Y3Sc3In2N8 in P2/m, neutral In vacancy (site 2 of 2), 32-atom cell
functional: r2SCAN+rVV10
net μ_spin per cell: 2.996 μ_B
maximum atom-resolved spin moment: 0.381 μ_B

monoclinic AgZn2GaSe4 in Pm, S-on-Se substitution (S_Se) (next to 1 Ga and 3 Zn), 1 in 16
functional: r2SCAN+SOC
remark: doubtful: it includes the strain energy of another functional's geometry
substitution energy: -0.1 eV

orthorhombic lithium iron(II) phosphate (LiFePO4) in Cmcm, neutral antisite P on the Li sublattice (P_Li), 28-atom cell
functional: r2SCAN+rVV10
net μ_spin per cell: 16 μ_B
maximum atom-resolved spin moment: 3.588 μ_B

rhombohedral TiCoSi4 in R-3m, (11-20) face, 7.2 Å film
functional: r2SCAN
specific surface energy: 1.9 J/m²